First-principles data

Crystal; Space group; Functional; Result
tetragonal Ti₂ZnSi; P4/mmm; AM05; "D(E) averaged from about 0.2 eV below to about 0.2 eV above EF 0.669 states/eV per atom; average Fermi velocity 3.651 10⁵ m/s"
orthorhombic Ba₂Zn₃S₅; Cmmm; optB88-vdW; D(E) averaged from about 0.2 eV below to about 0.2 eV above EF 0.166 states/eV per atom